Computed values

[HSE06+D3(BJ)] TaNbS (P4mm), 1 + 1 superlattice: N(E) within ~0.4 eV of EF = 0.386 states/eV per atom
[HSE] Sc8FeRuCo2 (P422), 1 + 1 superlattice: N(E) within ~0.4 eV of EF = 0.691 states/eV per atom
[GGA-PBEsol] Ba₃PtPd₄Au₄ (P2), 2 + 2 superlattice: N(E) within ~0.4 eV of EF = 0.319 states/eV per atom
[N12] Mo4IrRhCo2 (P4/nmm), 2 + 2 superlattice: N(E) within ~0.4 eV of EF = 0.746 states/eV per atom
[LAK] SrPt₂GeSi (P4/nmm) (remark: doubtful: the cells may differ in a second way, such as a distortion that only some of them made, so their differences needn't come from the stated change): N(E) within ~0.4 eV of EF = 0.433 states/eV per atom
[GGA-PBEsol] LaYIr₂Zn (Pmmm), 1 + 1 superlattice: N(E) within ~0.4 eV of EF = 0.604 states/eV per atom
[MS1] Zn₂Pt₃ (R3̄m): N(E) within ~0.4 eV of EF = 0.766 states/eV per atom
[HSE] OsRuN₄ (P2/m), 1 + 1 superlattice: N(E) within ~0.4 eV of EF = 0.193 states/eV per atom, G_VRH = 237.0 GPa, aggregate Young's modulus Y (VRH) = 585.6 GPa, maximum zone-centre phonon frequency ω_max of the modelled cell = 1041 cm⁻¹, νH = 0.236, aggregate compressional wave velocity VP = 7.937 km s⁻¹
[WC] Zn₂CrWN₄ (P3m1), 1 + 1 superlattice: N(E) within ~0.4 eV of EF = 0.128 states/eV per atom
[GGA-PBEsol] Al3Ga3N3P2As (Pm), 1 + 1 superlattice: N(E) within ~0.4 eV of EF = 0.047 states/eV per atom
[GGA-PBEsol] TiNb4In (Amm2): N(E) within ~0.4 eV of EF = 1.129 states/eV per atom
[MS2] B2 PdAl (Pm-3m): N(E) within ~0.4 eV of EF = 0.317 states/eV per atom
[r²SCAN] NiPdAl (P4/nbm), 2 + 2 superlattice: N(E) within ~0.4 eV of EF = 0.533 states/eV per atom
[MS-B86bl] Hf₃Zr₃CN (P3), 1 + 1 superlattice: N(E) within ~0.4 eV of EF = 0.745 states/eV per atom
[WC] PtCu3 (R-3m): N(E) within ~0.4 eV of EF = 0.339 states/eV per atom
[mTASK] Ni₂Pd₂GeSi (P4mm), 1 + 1 superlattice: N(E) within ~0.4 eV of EF = 0.433 states/eV per atom